First-principles data

the reaction MoH2Cp2* → MoHCp2* + H* on Mo(110) precovered with 1.1 (Cp) per nm² (1.75 nm² surface supercell) was studied in rev-vdW-DF2 (remark: this method missed its lab check on clean surfaces' barriers; the barrier may be far too high, as the path may not begin at the reactant's lowest pose; only an estimate, as no saddle converged), where its transition-state energy relative to the gas-phase reactant equals -3.95 eV.
Al(C$_2$H$_5$)* + H* → Al* + C$_2$H$_6$* on Al/Sc-terminated Al$_3$Sc(111) was studied in harmonic transition-state theory on rev-vdW-DF2 (remark: this method missed its lab check on barriers), where its log10 of the forward rate constant in site⁻¹ s⁻¹ at 200 °C and unit coverages equals -7.0, its log10 of the forward rate constant in site⁻¹ s⁻¹ at 300 °C and unit coverages equals -3.5, its log10 of the forward rate constant in site⁻¹ s⁻¹ at 400 °C and unit coverages equals -1.0 and its log10 of the backward rate constant in site⁻¹ s⁻¹ at 300 °C and unit coverages equals -2.4.
Within ωB97M-V/SMD//B3LYP-D4, the aqueous cleavage of the Si-N bond of SiH3-NHSiH3 (a cluster model of hydrogen-rich nitride or polysilazane) by F⁻ (1 M etchant, 3 more waters treated explicitly, associative channel) (remark: this method missed its lab check; no saddle was found, so a constrained structure stands in for it) is found to have a ΔG(separated reactants → Si-N cleavage TS3) at 25 °C of 74.9 kJ mol⁻¹.
InAuCa [Pnma] (r2SCAN-relaxed structure, b < a < c) was studied in DFT-r2SCAN, where its ⟨v$_F$⟩ equals 6.46 ×10⁵ m/s.
magnesium-doped wurtzite ZnO (8.33% of cation sites) (unstressed single-domain crystal, disorder represented by a single Zn$_{44}$Mg$_4$O$_{48}$ quasirandom cell) was studied in DFT-PBEsol (remark: not checked against measurements), where its piezoelectric constant e$_{33}$ equals 1.27 C/m2, its piezoelectric constant e$_{31}$ equals -0.64 C/m2, its piezoelectric constant e$_{15}$ equals -0.49 C/m2 and its substrate-clamped piezoelectric coefficient (e$_{31}$,f) equals -1.29 C/m2.
Within rev-vdW-DF2//r2SCAN+rVV10, HfCl4 adsorbed on bare Pt(111) surface (1.07 nm² surface unit cell) (remark: this method missed its lab check on desorption; its electronic state is in doubt) is found to have a molecular adsorption energy (negative if bound) of -1.49 eV.
Within HSE06+rVV10 on r2SCAN+rVV10 geometries, a single Zn adatom on freestanding graphene with a six-atom vacancy where one complete ring is removed (remark: the same calculation in r2SCAN+rVV10 missed its lab check) is found to have a depth of the deepest binding site below the free-atom energy (positive if bound) of 3.75 eV and a lowest-energy-site energy with respect to an adatom on the pristine monolayer of -3.60 eV.
One N2 molecule in a-SiO$_2$ (normal density, bond-switching model) (energetically preferred site in one glass model, centered 3.24 Å from the nearest atom of the unperturbed network, closest approach N–O at 3.15 Å, guest at rest) was studied in r2SCAN+rVV10 (remark: the glass is a bond-switching model), where its highest harmonic normal-mode frequency of the gas species with the glass network fixed equals 2490 cm⁻¹, its 2nd highest guest harmonic frequency in the frozen-host approximation equals 90 cm⁻¹, its guest harm. vib. freq. (3rd highest, glass fixed) equals 80 cm⁻¹, its 4th highest harmonic frequency from the guest-only partial Hessian equals 60 cm⁻¹, its 5th highest harmonic frequency from the guest-only partial Hessian equals 40 cm⁻¹ and its 6th highest harmonic frequency from the guest-only partial Hessian equals 40 cm⁻¹.
Within HSE06 + Boltzmann transport with a constant mean free path, Ti$_6$Si$_2$B [P-62m] (geometry optimized at the r²SCAN level) (remark: the same calculation in r2SCAN missed its lab check; so anisotropic that a polycrystal's value can lie far from the mean) is found to have a weak-field ordinary Hall coefficient at 295 K with the magnetic field along the a axis of 1.95 ×10⁻¹⁰ m³/C, a low-field ordinary Hall coefficient R$_H$ at 295 K for B ∥ c of 11.8 ×10⁻¹⁰ m³/C and a directionally averaged low-field Hall coefficient R$_0$ at T = 295 K of 5.22 ×10⁻¹⁰ m³/C.
anatase TiO2 with 1 Y for Ti and 1 Sb for Ti in 8 formula units (lowest arrangement found, stress-free, space group P1, the ideal anatase cell's axes a ≤ b) was studied in DFT-PBEsol (remark: the same calculation in r2SCAN+rVV10 missed its lab check; functionals disagree on whether it's polar; the cell is polar, so this may be a frozen ferroelectric's response), where its soft-mode frequency (E ∥ a) equals 61 cm⁻¹, its b-axis soft-mode frequency equals 131 cm⁻¹, its ω$_{soft}$ (E ∥ c) equals 271 cm⁻¹, its Δε$_{soft}$/ε$_{ion}$ along a equals 0.11, its Δε$_{soft}$/ε$_{ion}$ along b equals 0.37 and its Δε$_{soft}$/ε$_{ion}$ along c equals 0.13.
Within r2SCAN+rVV10, trisilylamine adsorbed on 4H-SiC(0001), with one OH on each top Si atom (not dissociated, surface concentration 1.02E14 cm-2) (remark: an idealized termination) is found to have a total Bader charge summed over the adsorbate atoms, net of nuclear charge of 0.03 e and an adsorbate-induced shift of the vacuum level of 0.05 eV.
a regular Si-O bond near the interface of Si4O5N2 on Si(001) (0.7 Å into the Si from interface 1, total charge 0, reaction: Si-O + HF → Si-F + H-O) was studied in HISS (remark: one path at one site in one model; not checked against measurements), where its activation barrier in the forward direction equals 0.43 eV, its reverse activation energy equals 1.67 eV and its energy of reaction (final minus initial state) equals -1.24 eV.
Within r2SCAN-D4//ωB97X-D3(BJ), gaseous GeH(NH2)3 (name: triaminogermane) (remark: not checked against measurements) is found to have a first vertical ionization energy of 8.65 eV and an adiabatic IE of 8.23 eV.
Within r2SCAN+rVV10//rev-vdW-DF2, the dissociation of adsorbed Ta(NH)Br to adsorbed TaBr and NH on N-terminated ε-TaN(10-11) (remark: this method puts whole depositions too far uphill) is found to have a ΔE$_{rxn}$ (species adsorbed separately) of 0.37 eV.
NH$_2$CH$_2$CH$_2$NH$_2$(ads) on NiAl(110) with Al/Ni termination was studied in r2SCAN+rVV10//rev-vdW-DF2 (remark: the same calculation in rev-vdW-DF2 missed its lab check on binding energies), where its adsorption free energy in the harmonic approximation at 200 °C and 10 Pa equals -0.29 eV, its adsorption free energy in the harmonic approximation at 300 °C and 10 Pa equals -0.01 eV and its adsorption free energy in the harmonic approximation at 400 °C and 10 Pa equals 0.27 eV.
Within DFT-r2SCAN, an In atom (neighbours O at 2.08, 2.13, 2.16 and 2.20 Å; H at 1.85 Å; nearest metal Zn at 2.81 Å; 1.85 Å from the defect) at interstitial H (charge -1; as H on metal; nearest metals In at 1.9 Å, Zn at 1.9 Å, Zn at 3.0 Å, In at 3.1 Å and In at 3.3 Å) in amorphous In-Ga-Zn-O (In:Ga:Zn = 5:1:6) (remark: such values missed their lab check, which had only other elements; a learned potential made the glass; usually not the lowest form at this charge) is found to have a ¹¹⁵In NMR quadrupolar coupling parameter C_Q of -181 MHz and a quadrupolar asymmetry of 0.47.
Within r2SCAN+rVV10, the reaction C2F3O2* → C2F3O* + O* at a full inhibitor layer of CF3COOH (bound by CF3COOH → C2O2F3* + ½ H2; 6.1 per nm²) on bare Cu(111) surface (1.48 nm² surface unit cell) (remark: this method missed its lab check on layers' densities and losses; other bonds change too) is found to have a kinetic barrier of 2.30 eV.
Within LAK on r2SCAN geometries, an O atom (bonded to 2 In and 2 Zn; 3.15 Å from the defect) at interstitial H (charge -1; as H on metal; nearest metals In at 1.7 Å, In at 1.9 Å, In at 2.7 Å, In at 2.8 Å and In at 3.4 Å) in In-Zn-O in the amorphous phase (In:Zn at. ratio 1:1) (remark: such values missed their lab check; a learned potential made the glass; usually not the lowest form at this charge) is found to have a ¹⁷O C_Q of -3.10 MHz.
The initial uptake of bis(cyclopentadienyl)ruthenium after the inhibitor ethanol (100 Pa; a full layer wherever it stays) on bare TiN(100) versus amorphous SiO2 with 4.1 OH per nm² (precursor at 10 Pa) was studied in transition-state theory on optB88-vdW//r2SCAN+rVV10 (no better than guessing on published processes) (remark: r2SCAN+rVV10 missed its lab check on sticking probabilities; first steps on ideal surfaces, not a film's selectivity; one patch of a glass that a learned potential made; the slab has a lower form; this approach missed its lab check on selectivity; uptake on TiN(100) may be too low), where its lg of the uptake rate on TiN(100) relative to that on SiO$_2$, at 150 °C equals -21.8, its lg of the uptake rate on TiN(100) relative to that on SiO$_2$, at 250 °C equals -18.4 and its lg of the uptake rate on TiN(100) relative to that on SiO$_2$, at 350 °C equals -16.1.
an isolated system of one neutral vanadium atom and one neutral iodine atom (lowest electronic state found, relative to the separated-atom limit) was studied in scalar-relativistic CCSD(T) (remark: not checked against measurements), where its V(r = 1.5 Å) equals 22.92 eV, its V(r = 1.6 Å) equals 14.53 eV, its V(r = 1.8 Å) equals 4.786 eV and its V(r = 2 Å) equals 0.170 eV.
an As vacancy near the interface of Al2O3 on cation-terminated In0.5Ga0.5As(001) (1.9 Å into the In0.5Ga0.5As from interface 2, the lower cation-terminated (001) face of In0.5Ga0.5As against Al2O3, at a site bonded to 2 Ga + 2 In) was studied in DFT-r2SCAN (remark: one site in one model; one charge is only metastable; includes a wider rearrangement of the stack; the same calculation in HSE06 missed its lab check), where its ε(+1/0) − E$_{VBM}$, In$_{0.5}$Ga$_{0.5}$As equals 0.54 eV, its ε(+1/-1) − E$_{VBM}$, In$_{0.5}$Ga$_{0.5}$As equals 0.48 eV, its ε(0/-1) − E$_{VBM}$, In$_{0.5}$Ga$_{0.5}$As equals 0.43 eV and its ε(-1/-2) − E$_{VBM}$, In$_{0.5}$Ga$_{0.5}$As equals 1.35 eV.
Within r2SCAN ΔSCF, an O atom (of a hydroxyl; neighbours In at 2.12 Å (which has 6 O), In at 2.25 Å (4 O), In at 2.43 Å (6 O); H at 0.969 Å; 0.97 Å from the defect) at interstitial H (charge -1; as a hydroxyl; nearest metals Ga at 2.7 Å, In at 2.7 Å, In at 2.8 Å, In at 2.9 Å and In at 3.1 Å) in amorphous In-Ga-Zn oxide (In:Ga:Zn = 2:2:1) (remark: a learned potential made the glass; metals trap two of the electrons, and in HSE06 such forms are almost never as stable as charge +1; without the cell's charged background, about 0.2 eV higher per unit of positive charge) is found to have an E$_B$(O 1s) − ⟨E$_B$(O 1s, defect-free film)⟩ of 0.72 eV.
Within DFT (LDA), Er-doped zinc-blende AlN (41.7% of cations replaced) (fully relaxed, single Al$_{28}$Er$_{20}$N$_{48}$ SQS) (remark: not checked against measurements) is found to have an a-axis length of 4.661 Å.
Within r2SCAN-D4//ωB97X-D3(BJ), gaseous Y(EtCp) (name: (ethylcyclopentadienyl)yttrium) (remark: not checked against measurements) is found to have an anion vertical electron detachment energy (VEDE) of 0.87 eV.
the reaction OCH$_2$CF$_3$(g) + e⁻ → CF$_3$⁻(g) + HCHO(g) (parent molecule: 2,2,2-trifluoroethoxyl radical) was studied in r2SCAN-D4//ωB97X-D3(BJ) (remark: not checked against measurements), where its thermochemical threshold at 0 K equals -0.63 eV.
gaseous Si(NMe2)2(OMe) (name: bis(dimethylamido)(methoxo)silicon) was studied in binary-encounter-Bethe (BEB) theory on Hartree-Fock orbitals with an ωB97M-V threshold (remark: not checked against measurements), where its total ionization cross section at an incident electron energy of 8 eV equals 0.233 Å², its total ionization cross section at an incident electron energy of 10 eV equals 0.643 Å², its total ionization cross section at an incident electron energy of 12 eV equals 1.39 Å², its total ionization cross section at an incident electron energy of 15 eV equals 3.02 Å², its total ionization cross section at an incident electron energy of 20 eV equals 7.48 Å² and its total ionization cross section at an incident electron energy of 30 eV equals 14.7 Å².
the aqueous conversion of [Ba(C2H3O2)(H2O)7]⁺ (distorted dodecahedral, singlet, ligand bound by 1 carboxyl O) to [Ba(C2H3O2)(H2O)5]⁺ (pentagonal bipyramidal, singlet, ligand bound by 2 carboxyl O) (balanced by liquid water; ligand, in any protonation state: acetate) was studied in r2SCAN-D4/SMD//B3LYP-D4 with no outer waters (remark: not checked against measurements), where its standard Gibbs energy difference (products − reactants) at 25 °C equals 1.7 kJ mol⁻¹.
Within RPBE//r2SCAN+rVV10, the reaction W(CO)6 → W(CO)5* + CO* (dissociative adsorption) on W(110) clean surface (surface cell area 1.13 nm²) (remark: r2SCAN+rVV10 missed its lab check on barriers; a barrierless path may exist; a higher saddle may lie on the way; a lower path may exist; the saddle covers only a later part of the step) is found to have an activation energy from the start of the reaction path of 0.26 eV, an E$_{TS}$ relative to separated reactants of -1.95 eV and a reverse activation energy of 0.62 eV.
an O vacancy holding one H in amorphous In-Ga-Sn oxide (In:Ga:Sn = 4:1:1) (charge -1, with H bonded to In at 1.79 Å, In at 2.20 Å, and 2.61 Å from the nearest O) was studied in DFT-r2SCAN (remark: a learned potential made the glass; this method's wavenumbers just missed their lab check), where its highest H vibrational frequency in the harmonic approximation equals 1571 cm⁻¹ and its Q$_B$(H) equals -0.43 e.
the reaction Ru(dmbd)(CO)3(g) + 4 chd(g) → Ru(s) + 2/3 dmbd(g) + 14/3 C6H6(g) + 1/3 CH3CCH(g) + 3 H2O(g) (chd: 1,3-cyclohexadiene, dmbd: 2,3-dimethylbutadiene) was studied in RPBE//rev-vdW-DF2 (remark: this method missed its lab check, putting depositions too far uphill), where its electronic energy of reaction equals -2.58 eV, its ΔG$_{rxn}$ (200 °C, each gas at 1 bar) equals -4.88 eV, its ΔG$_{rxn}$ (300 °C, each gas at 1 bar) equals -5.32 eV and its ΔG$_{rxn}$ (400 °C, each gas at 1 bar) equals -5.77 eV.
Within ωB97X-D3(BJ), the transition state of the gas-phase ligand metathesis of TiCl$_4$ with Al(CH$_3$)$_3$ yielding Ti(CH$_3$)Cl$_3$ and Al(CH$_3$)$_2$Cl (step 2 of the 2-step path with 2S+1 = 1) is found to have an absolute frequency of the imaginary mode of 61 cm⁻¹ and a total Hirshfeld charge of the reactant 1 fragment of -0.15 e.
B1-phase Al$_{0.83}$Sc$_{0.17}$N with Ga occupying 8.33% of cation sites (fully relaxed, single Al$_{36}$Sc$_8$Ga$_4$N$_{48}$ SQS) was studied in HSE06 on r2SCAN+rVV10 geometries (remark: not checked against measurements), where its ΔE$_v$ relative to wurtzite (anion alignment) equals 0.99 eV and its conduction-band offset relative to the wurtzite phase, aligned at the anions equals -0.56 eV.